vacuum-separated Hf0.5Zr0.5O2 (111) slab containing 5 cation layers and constructed from the monoclinic structure (space group P21/c), hafnium and zirconium occupying alternate planes, 1 NH3 added to each face of the 49 Å² cell by r2SCAN+rVV10 (remark: not checked against measurements) => mean metal–ligand bond length of surface NH3 species attached to 1 metal centre 2.32 Å, mean Bader charge q_B of surface NH3 ligands bound to 1 metal centre 0.08 e, mean d(M–O_2c) at the surface 2.02 Å, mean QTAIM charge of surface O with 2 nearest-neighbour cations -1.29 e, mean d(M–O_3c) at the surface 2.15 Å, mean QTAIM charge of surface O with 3 nearest-neighbour cations -1.33 e
hydroxylated m-HfO2(001) with 7.6 bridging OH groups per nm², reaction O-H* + O-HfCl3* → (O)2HfCl2* + HCl (later ligand exchange; following O-H* + HfCl4 → O-HfCl3* + HCl; the grafted Hf is bonded to two O and one OH of the surface; one surface proton has also moved), surface cell area 1.06 nm² by r2SCAN+rVV10 (remark: not checked against measurements) => ΔE_rxn (separated products, best site found) 1.61 eV
alpha-quartz SiO2, H interstitial paired with an O self-interstitial, defect charge of -1 by r2SCAN meta-GGA (remark: such values missed their lab check) => initial-state O 1s core-level binding energy shift relative to the pristine crystal for an atom 3.1 Å from the defect center -0.89 eV, initial-state chemical shift of the O 1s binding energy with respect to the defect-free host, averaged over 2 atoms located 3.3 Å from the center of the defect -0.54 eV, O 1s binding energy shift from the defect-free crystal in the initial-state approximation, for one atom 3.8 Å from the defect centre (lower value of 2 site types at this distance) -1.26 eV, initial-state O 1s core-level binding energy shift relative to the pristine crystal for an atom 3.8 Å from the defect center (higher value of 2 inequivalent site types at that distance) -0.99 eV
Hf-site Al in TiN(111)/o-phase Hf0.5Zr0.5O2/TiN(111), sheet concentration 6.3×10¹³/cm², in orthorhombic Hf0.5Zr0.5O2 at a position bonded to 7 oxygen atoms, 7.7 Å off the electrode's outermost atomic layer at interface 2 by r2SCAN meta-GGA (remark: one site in one model; far spins add noise; not checked against measurements) => formation energy with E_F pinned to the electrode's Fermi level, against fcc Al and hcp Hf 1.67 eV
CH2CHCH2-covered Al/Ni-terminated NiAl(110), 0.94 nm² surface supercell by RPBE//rev-vdW-DF2 (remark: not checked against measurements) => adsorbate formation energy averaged over the layer, 1.1 nm⁻², with chemical potentials set by CH4(g) and H2(g) 3.93 eV, adsorbate formation energy averaged over the layer, 2.1 nm⁻², with chemical potentials set by CH4(g) and H2(g) 4.11 eV, adsorbate formation energy averaged over the layer, 3.2 nm⁻², with chemical potentials set by CH4(g) and H2(g) 4.19 eV, adsorbate formation energy averaged over the layer, 4.3 nm⁻², with chemical potentials set by CH4(g) and H2(g) 4.29 eV, adsorbate formation energy averaged over the layer, 5.3 nm⁻², with chemical potentials set by CH4(g) and H2(g) 4.54 eV, adsorbate formation energy averaged over the layer, 8.5 nm⁻², with chemical potentials set by CH4(g) and H2(g) 5.09 eV
Cu3Al [Pmmn], Al on Cu's site paired with one Cu vacancy, cell chosen so that a < b by RPBE (remark: the same calculation in r2SCAN missed its lab check on diffusion in compounds; a lower path may exist) => a-axis diffusion barrier 0.71 eV, sum of defect formation energy and migration barrier along a, stoichiometric crystal at 300 °C 1.87 eV, E_m (∥ a) from the lowest metastable minimum on the path 0.65 eV, migration energy E_m (∥ b) 0.69 eV, total diffusion barrier along the b axis including defect formation, at stoichiometry and 300 °C 1.85 eV, E_m (∥ b) from the lowest metastable minimum on the path 0.62 eV
SiCl4/Si(100)-(2×1)-Cl (one Cl bonded to each dimer atom), not dissociated, surface concentration 0.85E14 cm-2 by r2SCAN+rVV10 => closest nonbonded Cl···Cl contact between adsorbate and surface 3.54 Å, largest change in Si-Cl bond length on adsorption 0.003 Å
gaseous SnMe2I, name: iododimethyltin by binary-encounter-Bethe (BEB) theory on Hartree-Fock orbitals with an ωB97M-V threshold (remark: not checked against measurements) => rate coefficient for ionization by electron impact (Maxwell–Boltzmann distribution, k_BT_e = 2 eV) 9.5e-16 m³/s, rate coefficient for ionization by electron impact (Maxwell–Boltzmann distribution, k_BT_e = 3 eV) 5.9e-15 m³/s, rate coefficient for ionization by electron impact (Maxwell–Boltzmann distribution, k_BT_e = 5 eV) 3.1e-14 m³/s, rate coefficient for ionization by electron impact (Maxwell–Boltzmann distribution, k_BT_e = 10 eV) 1.3e-13 m³/s
PH2⁺ formation via neutral loss of NH2 from PH2(NH2)⁺ in the gas phase by ωB97M-V//ωB97X-D3(BJ) (remark: not checked against measurements) => D(0 K) 4.42 eV
bare (0001) face of beta-Si3N4, surface Si atom (bonded to H and 3 N; 0.2 Å below the adsorbate-free surface's top heavy atom; one of 2 alike) beside reacted SiH4 (split into SiH3 (on N and Si) and H (on Si)), at a coverage of 0.67/nm² by r2SCAN on r2SCAN+rVV10 geometries (remark: the surface is metastable, as it has a lower form; other products may be lower) => net Bader charge of the silicon atom in the ground state 2.96 e, Q_Bader of Si (final state, incl. core-hole charge) 2.70 e, spread of the Si 2p3/2 initial-state shifts across like atoms (highest minus lowest) 0.09 eV
CHOH* → CH* + OH* on the Si-terminated (10-11) surface of hexagonal MoSi2 by RPBE//rev-vdW-DF2 => reaction barrier measured from the adsorbed reactant 0.59 eV
amorphous In-Zn-O with In:Zn = 1:3, Zn atom (bonded to 4 O; 3.62 Å from the defect) at an O vacancy (charge 0; the missing O was bonded to 2 In and 2 Zn; nearest metals In at 1.4 Å, Zn at 2.1 Å, In at 2.7 Å, Zn at 3.2 Å and Zn at 3.3 Å) by LAK on r2SCAN geometries (remark: such values missed their lab check; a learned potential made the glass; includes a lasting rearrangement of the glass) => ⁶⁷Zn NQCC (C_Q) 17.1 MHz
Ir/H/Ir sandwich with fcc (111) leads and an H coverage of 6.9 atoms/nm², lower layer first, close-packed directions parallel, aligned electrodes by r2SCAN + Landauer transport (remark: this method missed its lab check on sharp joins of pure metals; an idealized interface) => areal resistance 0.134 fΩ m², R̄ 20.2 %, G/A (Landauer) 1.506 ×10¹⁵ S/m²
adsorbate-free Pt (111) facet, surface Pt atom (bonded to 9 Pt, and to Mo of the adsorbate; level with the adsorbate-free surface's top heavy atom) beside the adsorbed product of the step MoO2Cl2 → MoOCl2* + O*, at a coverage of 0.94/nm² by r2SCAN+rVV10 (remark: the program warned about the relaxation's electronic state; the product may have lower forms) => shortest Pt–Pt bond length 2.74 Å, Pt-Pt bond length (max) 2.80 Å, substrate–adsorbate bond distance d(Pt–Mo) 3.00 Å
bare (111) face of copper, reaction Ru(EtCp)2 → Ru(EtCp)* + EtCp* (Ru(EtCp)2 = bis(ethylcyclopentadienyl)ruthenium) at a full inhibitor layer of trichloro(propyl)silane (bound by Si(nPr)Cl3 → SiC3H7Cl2* + Cl*; 2.0 per nm²), less one molecule per cell,, 1.48 nm² surface unit cell by r2SCAN+rVV10 (remark: not checked against measurements; an unconfirmed saddle; the inhibitors move aside, over an unknown barrier) => TS energy relative to separated reactants -0.03 eV, transition-state energy relative to the adsorbed state 1.24 eV, TS energy on the inhibited surface relative to that on the uninhibited surface, each at its best site 0.10 eV
gas-phase reaction Al(CH3CH(CH3)O)(CH3)2 + cyclo[OSiH2OSiH2OSiH2] → Al(OSiH2OSiH2OSiH2OCH(CH3)2)(CH3)2, second reactant: a molecular model of a siloxane ring of three Si; surface modeled: silica by PW6B95-D3(BJ)//ωB97X-D3(BJ) (remark: not checked against measurements) => relative enthalpy ΔH of the singlet TS in step 2 of 2 at 298 K (separated reactants as zero) -89.2 kJ/mol
Pca2_1 ZrO2:Sc with 6.25% Sc on the cation sublattice and 1.56% compensating plus 1.56% uncompensated V_O on the O sublattice, fully relaxed, one Zr30Sc2O62 SQS, uniform switching through the tetragonal P4_2/nmc structure by DFT (PBEsol) (remark: not checked against measurements) => transition-state energy for polarization switching, relative to the initial polar state 36.4 meV per formula unit, ΔE between final and initial polarization states, E_final − E_initial, with dopants kept on their original sites 11.0 meV per formula unit, P_s along c (ΔP/2) 50.6 μC cm⁻²
reaction Ni(CH2CHCH2)Cp(g) + 1/2 Si2H6(g) → NiSi(s) + 8/5 CpH(g) + 17/10 H2(g) by CCSD(T) with measured sublimation enthalpies and rev-vdW-DF2's formation energy of the solid => Δ_rH(298 K) -1.22 eV
BPSG (Si28B6P4O75 model, Si:B:P = 14:3:2), reaction P=O + NH3 → P(NH2)-OH of one molecule with one P=O bond, at one 1.45 Å bond picked for a low transition state, with the attacked P bonded to O at 1.45, O at 1.56, O at 1.57 and O at 1.58 Å, and the double bond's O to P at 1.45 Å, the 2nd of 2 such by PBE0-D3(BJ) on r2SCAN+rVV10 geometries (remark: the glass is a bond-switching model) => calculated band gap E_g at Γ of the pristine host (no molecule present) 7.77 eV, calculated band gap E_g of the simulation cell (Γ point, pre-reactive complex) 6.68 eV, calculated band gap E_g at Γ for the transition structure 6.90 eV, calculated HOMO–LUMO gap of the product cell at Γ 6.73 eV
Ru(0001) (bare) against a-Si3N4 terminated by NH2 at 4.3 per nm² and NH at 4.3 per nm², initial uptake of tricarbonyl(2,3-dimethylbutadiene)ruthenium after the inhibitor trimethoxy(propyl)silane (100 Pa; a layer with a one-molecule gap in each cell wherever it stays), partial pressure of the precursor: 10 Pa by transition-state theory on r2SCAN+rVV10 (no better than guessing on published processes) (remark: this method missed its lab check on sticking probabilities; first steps on ideal surfaces, not a film's selectivity; one patch of a glass that a learned potential made; the slab has a lower form; this approach missed its lab check on selectivity; uptake on Ru(0001) is rough) => log10 of the ratio of the uptake rate on Ru(0001) to that on Si3N4 at 150 °C 17.0, log10 of the ratio of the uptake rate on Ru(0001) to that on Si3N4 at 250 °C 14.6, log10 of the ratio of the uptake rate on Ru(0001) to that on Si3N4 at 350 °C 12.9
pristine RuAl(110), surface Al atom (bonded to 6 Ru and 2 Al, and to O of the adsorbate; 0.1 Å above the adsorbate-free surface's top heavy atom) beside intact adsorbed hexafluoroacetylacetone (enol), at a coverage of 1.00/nm² by RPBE ΔSCF on r2SCAN+rVV10 geometries (remark: its lab check passed, but had no case like this) => Al 2p3/2 chemical shift referenced to the substrate's own Al 2p3/2 line 0.72 eV
self-trapped holes (a peroxide at charge +2) in amorphous In-Ga-Zn oxide (In:Ga:Zn = 1:4:1), Fermi level at the conduction band minimum, against the perfect film by HSE06 (relaxed in HSE06) (remark: a learned potential made the glass; not checked against measurements, and a related check on crystals missed) => standard deviation over sites at the top of the valence band of the formation energy (charge +2) 0.38 eV, standard deviation over sites at the top of the valence band of the formation energy (charge +1) 0.21 eV
CH2CHCH(ads) → CHCHCH(ads) + H(ads) on CoAl(110) with mixed Al/Co termination by RPBE//rev-vdW-DF2 (remark: not checked against measurements) => ΔE of reaction with adsorbates at infinite separation 0.07 eV
saturated AlN(10-10) with one Al–NH2 bond per topmost Al and one N–H bond per topmost N, band of the C-H stretch of CH3 bonded to N (the highest in wavenumber of 3 such; 3 modes per cell) at the reacting site after the step N-H* + Hf(NMe2)4 → N-Hf(NMe2)3* + HNMe2, 0.9 nm² supercell by rev-vdW-DF2 (remark: the product may have lower forms) => mean bond length ⟨r⟩ of the stretching bonds 1.100 Å
Al,Nb-codoped polar orthorhombic HfO2 (Pca2₁) with 6.25% Al and 6.25% Nb on the cation sites, stress-free, Hf28Al2Nb2O64 SQS supercell, one configuration by DFT (PBEsol) => ⟨ε^S⟩, static relative permittivity 23.5, static relative permittivity ε_r along the long axis a at constant strain 20.1, clamped static relative permittivity along b 26.0, polar-axis (c) static dielectric constant, strain-clamped 24.5
a-Hf2Si2O5N2, reaction Si-N + H2O → Si-OH + H-N of one molecule with one Si-N bond, at one 1.69 Å bond picked for a low transition state, with the attacked Si bonded to 3 O and 1 N, and the leaving N to 1 Si and 3 Hf at angles of 95°, 97° and 138° to the bond, with the molecule beside it, before it reacts by r2SCAN+rVV10 (remark: a learned potential made the glass; other bonds change too) => Si···N separation of the attacked centre and the leaving atom 1.68 Å, distance between the attacked Si and the O of the molecule 2.94 Å, distance between the attacking molecule's oxygen and the transferring hydrogen 0.97 Å, distance between the leaving N and the transferred H 3.80 Å
the reaction CH3NC(CH3)(O)NCH3* → Me-amd* + O* on Ru(10-15), Me-amd: N,N'-dimethylacetamidinate by optB88-vdW//rev-vdW-DF2 (remark: the same calculation in rev-vdW-DF2 missed its lab check) => reaction barrier measured from the adsorbed reactant 0.45 eV
interstitial H in amorphous In-Ga-Zn oxide (In:Ga:Zn = 2:1:3), 162-atom sample no. 3 by DD-PBE0 + transition-state theory with r2SCAN prefactors (remark: a learned potential made the glass; the activation energy is too high, to judge by measurements) => diffusion activation energy of the defect (charge state +1, 100–400 °C) 1.21 eV, log10 of the Arrhenius prefactor of the diffusivity in cm²/s for charge +1 between 100 and 400 °C -1.2
splitting of the Si–O linkage of Si(NH2)(OH)2-OSiH3 (a molecular model of silicon oxynitride) by the F⁻ anion in aqueous media, associative pathway, 3 additional explicit waters, etchant concentration 1 mol/L by LC-ωPBE-D3(BJ)/SMD//B3LYP-D4 (remark: this method missed its lab check; the change with temperature is unreliable) => log10 of the per-bond transition state theory rate in s⁻¹ at 80 °C in 1 M etchant 0.6
interstitial oxygen in amorphous InGaZnO4 quenched at 270 K/ps, at a site where it rests at charge 0 as a peroxide ion, with O bonded to Zn at 2.00 Å, In at 2.07 Å, Ga at 2.30 Å, and O bonded to Ga at 1.95 Å, In at 2.31 Å, In at 2.56 Å by DD-PBE0 (remark: a learned potential made the glass; not checked against measurements, and a related check on crystals missed; a single hole may be bound too weakly; one site in one model; includes a lasting rearrangement of the glass) => double acceptor level (−1/−2) below E_c 1.68 eV, double acceptor level (−1/−2) above E_v 1.90 eV
bare Mo(110), ordered monolayer of the carboxylic acid C19H38O2 (R-COOH → RCOO* + ½ H2, R = octadecyl) by optB88-vdW on rev-vdW-DF2 geometries (remark: this kind of calculation missed its lab check; at one density or more, a carboxylate has bent over, and binds through its carbon too) => energetically most favorable coverage on a per-molecule basis (out of 3.58, 4.09 and 4.77) 3.58 molecules/nm²
amorphous In-Ga-Zn oxide (In:Ga:Zn = 4:2:3), H atom (neighbours In at 1.83 Å (which has 3 O), In at 2.02 Å (5 O); nearest O at 2.70 and 2.71 Å) at an O vacancy holding one H (charge -1; as H on metal; the missing O was bonded to 2 In and 2 Zn; nearest metals In at 2.1 Å, Zn at 2.2 Å, Zn at 2.3 Å, In at 2.4 Å and In at 2.8 Å) by r2SCAN meta-GGA (remark: such values missed their lab check, which had only other elements; a learned potential made the glass; it may ionize in a larger cell; metals trap two of the electrons, and in HSE06 such forms are almost never as stable as charge +1) => nuclear quadrupole coupling constant C_Q of ²H 0.049 MHz, EFG tensor asymmetry 0.54